Calculated properties

Compound, Space group, Functional, Shear elastic modulus [GPa], Elastic modulus [GPa]
Ge1 Li2 Mg1 Te4, "I-42m, #121", r2SCAN+rVV10, 11, 30